According to PBE0-1/3, Na<sub>2</sub>Mo<sub>2</sub>O<sub>7</sub> (sodium dimolybdate) [P-1, No. 2] has a softest optical mode frequency at q = 0 (negative if unstable) of 39.59 cm⁻¹.

According to PET-OMat-S (machine-learned potential), MnPt<sub>10</sub> [C2/m, No. 12] has a softest optical mode frequency at q = 0 (negative if unstable) of 73.66 cm⁻¹.

According to EAM (force field), Fe<sub>2</sub>Co<sub>3</sub>Pt [P-3m1, No. 164] has a softest optical mode frequency at q = 0 (negative if unstable) of 122.3 cm⁻¹.

At the MEAM (force field) level, MoPt<sub>4</sub> [I4/m, No. 87] shows a softest optical mode frequency at q = 0 (negative if unstable) of 106.6 cm⁻¹.

According to PBEsol, H-type lanthanum disilicate (-1.5% uniaxial strain along [010]) has a softest optical mode frequency at q = 0 (negative if unstable) of 50.02 cm⁻¹, a mean high-frequency relative permittivity of 3.783 and a directionally averaged long-wavelength refractive index of 1.945. Experiment gives unstrained La2Si2O7 (phase not stated) a refractive index of 1.762 (at 589 nm, greatest principal value).

According to PBEsol+D3, SrAg<sub>2</sub>S<sub>2</sub> [I4/mmm, No. 139] has a softest optical mode frequency at q = 0 (negative if unstable) of 37.18 cm⁻¹.

According to EAM (force field), CoCu6 [Fmmm] (remark: doubtful: it relaxed to a cell whose proportions differ from the given one's by over 8%) has a softest optical mode frequency at q = 0 (negative if unstable) of -77.18 cm⁻¹.

At the PBEsol level, NaTlMnH<sub>6</sub> [F-43m, No. 216] (remark: not the ground state) shows a softest optical mode frequency at q = 0 (negative if unstable) of -215.0 cm⁻¹.

According to MACE-MPA-0 (machine-learned potential), Fe2PtCo2Ni2 [C2/m] has a softest optical mode frequency at q = 0 (negative if unstable) of 107.4 cm⁻¹.

At the MACE-MPA-0 (machine-learned potential) level, Ru<sub>3</sub>Ir<sub>2</sub>Cu<sub>2</sub> [R-3m, No. 166] shows a softest optical mode frequency at q = 0 (negative if unstable) of 42.12 cm⁻¹.

According to PET-MAD-S 1.6 (machine-learned potential), Cs<sub>2</sub>HfF<sub>4</sub>Cl<sub>2</sub> [C2/m, No. 12] has a softest optical mode frequency at q = 0 (negative if unstable) of 28.69 cm⁻¹.

According to PET-OMAD-S (machine-learned potential), Y<sub>2</sub>Ge<sub>2</sub>Te<sub>7</sub> [C2/m, No. 12] has a softest optical mode frequency at q = 0 (negative if unstable) of -69.53 cm⁻¹.

According to PET-OMat-S (machine-learned potential), Ca<sub>6</sub>Mg<sub>2</sub>N [Fm-3m, No. 225] has a softest optical mode frequency at q = 0 (negative if unstable) of 42.44 cm⁻¹.

According to SevenNet-l3i5 (machine-learned potential), MnNi<sub>2</sub> [Immm, No. 71] (remark: not the ground state) has a softest optical mode frequency at q = 0 (negative if unstable) of 135.6 cm⁻¹.

According to PBEsol, Rh<sub>2</sub>ZnAuBi<sub>8</sub> [I4/mmm, No. 139] has a softest optical mode frequency at q = 0 (negative if unstable) of 46.76 cm⁻¹.

At the MACE-MPA-0+D3(BJ) (machine-learned potential) level, LiHg<sub>2</sub>InS<sub>4</sub> [Pmn2<sub>1</sub>, No. 31] shows a softest optical mode frequency at q = 0 (negative if unstable) of 22.26 cm⁻¹.

According to MACE-MPA-0+D3(BJ) (machine-learned potential), Mg4Zn3O7 [R3m] has a softest optical mode frequency at q = 0 (negative if unstable) of 71.01 cm⁻¹.

At the SevenNet-l3i5 (machine-learned potential) level, La<sub>6</sub>GaPb<sub>2</sub> [Amm2, No. 38] (remark: doubtful: it relaxed to a cell whose proportions differ from the given one's by over 8%) shows a softest optical mode frequency at q = 0 (negative if unstable) of 28.39 cm⁻¹.

At the GFN1-xTB (tight binding) level, Pd<sub>7</sub>Al [Fm-3m, No. 225] shows a softest optical mode frequency at q = 0 (negative if unstable) of 65.83 cm⁻¹.

At the MACE-MPA-0 (machine-learned potential) level, CoPt<sub>2</sub>Al<sub>5</sub> [I4/mmm, No. 139] shows a softest optical mode frequency at q = 0 (negative if unstable) of 70.44 cm⁻¹.

At the PET-OMat-S (machine-learned potential) level, BaBiCuTe<sub>2</sub>Se [Cmc2<sub>1</sub>, No. 36] shows a softest optical mode frequency at q = 0 (negative if unstable) of 24.91 cm⁻¹.

According to PET-OMat-S (machine-learned potential), FePdNi<sub>6</sub> [P4/mmm, No. 123] has a softest optical mode frequency at q = 0 (negative if unstable) of 135.0 cm⁻¹.

At the SevenNet-l3i5 (machine-learned potential) level, In<sub>3</sub>P<sub>2</sub>As [Immm, No. 71] shows a softest optical mode frequency at q = 0 (negative if unstable) of 29.54 cm⁻¹.

According to HSE06, FeNiAl2 [P4/mmm] has a softest optical mode frequency at q = 0 (negative if unstable) of 198.7 cm⁻¹.